Simulation summary

crystal  space group  case  method  remark  result
barium titanate  Amm2  neutral V_Ti, under +2.4% of biaxial strain in the (001) plane, 30-atom cell  DFT (LDA)  -  mean outward NN displacement Δr around the defect 0.203 Å; maximum displacement of a host atom from its unrelaxed position 0.288 Å
PdNiGeSi  -  (100) film, about 8 Å thick (on the ordered crystal's own axes), with Pt for the outermost Ge  DFT-PBE  -  average nearest-neighbor distance 2.339 Å; vertical distance between the top and bottom atoms 6.634 Å; nearest-neighbour separation between a substitutional atom and the host film 2.381 Å
TiW4  R-3m  -  PET-OMat-S (machine-learned potential)  -  frequency of the lowest Γ-point optical mode (negative values denote imaginary frequencies) 152.5 cm⁻¹
ordered AlSe0.5S0.5  P63mc  free-standing 2D crystal, 3 layers  PBE+D3(BJ)  doubtful  E_vac − E_CBM 4.11 eV